crystal & system & functional & remark & Zn 1s binding energy shift without final-state effects, relative to the Zn average in the defect-free film [eV] & change in the atom's initial-state Zn 1s binding energy on introducing the defect [eV] \\
\hline
amorphous phase of InGaZnO₄ (3 K/ps quench) & Zn atom (bonded to 5 O; 3.93 Å from the defect) at interstitial H (charge -1; as a hydroxyl; nearest metals In at 2.3 Å, Ga at 2.5 Å, In at 2.5 Å, Ga at 2.8 Å and Zn at 3.0 Å) & r2SCAN meta-GGA & not checked against measurements; a learned potential made the glass; metals trap two of the electrons, and in HSE06 such forms are almost never as stable as charge +1; without the cell's charged background, about 0.2 eV higher per unit of positive charge; with the core hole its sign may differ & -0.17 & 0.01 \\